In3GaP4 (Amm2); r2SCAN+D3(BJ)-ATM (remark: doubtful); mean electronic relative permittivity 8.977; long-wavelength refractive index (mean over directions) 2.996
BeMg3S4 (P-43m); DFT (PBEsol); mean electronic relative permittivity 4.460; long-wavelength refractive index (mean over directions) 2.112; birefringence (extraordinary less ordinary index) 0.000
Cs2Rb2NaAg3S4 (Fmm2), on the lattice of Cs2Rb2K3NaS4; r2SCAN+D3(BJ)-ATM; mean electronic relative permittivity 4.340; long-wavelength refractive index (mean over directions) 2.083
CaZrGe2O7 (C2); N12; mean electronic relative permittivity 3.516; long-wavelength refractive index (mean over directions) 1.875
Rb5NaSOTe (P4mm); AM05 (remark: doubtful); mean electronic relative permittivity 3.194; long-wavelength refractive index (mean over directions) 1.787
Sr2ZnO3 (Pnma), +2% biaxial strain in the (100) plane; r2SCAN+D3(BJ); mean electronic relative permittivity 3.768; long-wavelength refractive index (mean over directions) 1.941
Na3HF2 (Immm), -1.6% uniaxial strain along [001]; HLE16; mean electronic relative permittivity 1.834; long-wavelength refractive index (mean over directions) 1.354
Ca2AlBiO6 (R3); DFT-LDA; mean electronic relative permittivity 4.318; long-wavelength refractive index (mean over directions) 2.078; birefringence (extraordinary less ordinary index) -0.172
KPbF3 (Pmmn); EV93; mean electronic relative permittivity 2.457; long-wavelength refractive index (mean over directions) 1.567
Fr2Tl3InCl6 (Amm2); DFT (PBEsol); mean electronic relative permittivity 3.726; long-wavelength refractive index (mean over directions) 1.930
Co4P4Se3S (R3); HLE16 (remark: doubtful); mean electronic relative permittivity 27.84; long-wavelength refractive index (mean over directions) 5.276
Y2AlN3 (Immm), +1.6% biaxial strain in the (010) plane; DFT (PBEsol) (remark: doubtful); mean electronic relative permittivity 9.215; long-wavelength refractive index (mean over directions) 3.036